Calculated properties

| crystal | case | method | remark | in-plane IR intensity per cell (x + y) [km/mol] |
|---|---|---|---|---|
| α-cristobalite SiO2(101) with a single-silanol density of 4.9 nm⁻² | band of the Si-O stretch of OH bonded to Si (mixed with the motion of the slab's own bonds; 3 modes per cell) at the reacting site after the step Y-O-H* + HfCl4 → Y-O-HfCl3* + HCl (earlier: YCp3 binds at O-H and loses Cp as CpH, then H2O replaces the grafted group's Cp with OH, releasing CpH (twice)), 1.6 nm² cell | DFT-PBEsol | not checked against measurements; another conformer than in r2SCAN+rVV10; one OH had gained or lost an atom beforehand, which the equation doesn't show; the product may have lower forms; rough, from few k-points | 200 |